First-principles data

NiAs-type TiSb
functional: r²SCAN
shear modulus: 48 GPa
Young's modulus: 122 GPa

Al6C3N2 in R-3m
functional: HSE06
calculated least direct gap: 1.31 eV
density: 3.05 g/cm³
energy above competing phases: 102 meV/atom
measured: density 3.04 g/cm³

Sr2CuCoN2 in Pmmm
functional: r²SCAN
calculated band gap: 0.00 eV

hexagonal Fe4ErB in P6/mmm, No. 191, (10-10) facet
functional: r²SCAN
surface energy: 2.22 J/m2

monoclinic Be2MgTe3 in Cc, No. 9, (010) facet
functional: r²SCAN
surface energy: 0.40 J/m2

monoclinic InAsSe in C2/m, No. 12
functional: HSE06
calculated band gap: 0.77 eV

orthorhombic Cu2Sc7Te2 in Imm2, No. 44
functional: HSE06
calculated band gap: 0.00 eV

V2Sb24O41 in P222, (110) surface
functional: r²SCAN
remark: perhaps lowered by a distortion
surface energy: 0.36 J/m2